compound	symmetry	functional	remark	result
WSnRaO6	P-1	DFT-r2SCAN	-	atomic volume 16.2 A^3/atom
NiAs2O4	P42/mbc	r2SCAN+U	-	bulk modulus 72 GPa
VFe2O5	P-1	a test of r2SCAN+U's magnetic order (no splitting calculated)	not an altermagnet	average altermagnetic splitting ⟨ΔE⟩ from HSE06 0.000 eV
Zn5O4	I-4	DFT-r2SCAN	-	enthalpy of formation -1.39 eV per atom
Fe2Li3O5	Cm	r2SCAN+U	-	shear modulus G 87 GPa; Young's modulus 211 GPa
MoCu5O4	P-1	DFT-r2SCAN	-	enthalpy of formation -0.87 eV per atom
In4B	P2/m	DFT-r2SCAN	-	atomic volume 22.9 A^3/atom
MoGaFeO6	P-6m2	r2SCAN+U	-	largest atomic magnetic moment 3.85 μ_B; saturation magnetisation μ_0M_s 0.00 T; energy change from FM to the most stable non-FM ordering -211 meV per magnetic atom
TaHfCuTe5	R3m	r2SCAN+rVV10	the magnetic order is undecided	largest atomic magnetic moment 0.45 μ_B; saturation magnetisation μ_0M_s 0.00 T; spin polarization ratio at the Fermi energy (absolute value) 0.00 %; energy change from FM to the most stable non-FM ordering -1 meV per magnetic atom
PbLi3Te	R-3m	r2SCAN+rVV10	-	atomic volume 24.0 A^3/atom
Mn3MgCu2O8	P4_332	r2SCAN+rVV10	-	atomic volume 9.9 A^3/atom
Bi2AuAg2Cs3(001) surface	C2/m	DFT-r2SCAN	may be polar	surface energy σ 0.27 J m⁻²
Cd2SbAs	Pca2_1	HSE06+D3	-	calculated band gap 0.45 eV
Mn4HgTe4	P4/nmm	r2SCAN+rVV10	-	net magnetic moment μ 0.00 μB per atom
MnCoAl2	Imma	DFT-r2SCAN	-	enthalpy of formation -0.36 eV per atom
Mo2Cu2S5	P-3	r2SCAN+rVV10	-	net magnetic moment μ 0.00 μB per atom
V3FeS4Cl4	Cc	r2SCAN+D4	-	largest atomic magnetic moment 3.48 μ_B; saturation magnetisation μ_0M_s 0.05 T
Pb3Zr5O(0001) surface	P6_3/mcm	DFT-r2SCAN	-	surface energy σ 1.14 J m⁻²
Tl2NiGeO5	C2/m	r2SCAN+U	-	mass per unit volume 8.38 g/cc; E_compound − E_competing phases 113 meV/atom; D(EF) 0.02 per eV per atom
GeSiSe4	P-42m	r2SCAN+rVV10	-	atomic volume 25.4 A^3/atom
In3Te4I	C2	DFT-HSE06	-	calculated band gap 1.64 eV
HfPd2O6	Pnnm	DFT-r2SCAN	-	mass per unit volume 7.96 g/cc; E_compound − E_competing phases 75 meV/atom; crystal binding energy relative to isolated atoms 5.00 eV per atom
ScY3Si3	P2_1/c	DFT-r2SCAN	-	atomic volume 22.6 A^3/atom
SnSb2O7	C222_1	r2SCAN+rVV10	-	enthalpy of formation -1.57 eV per atom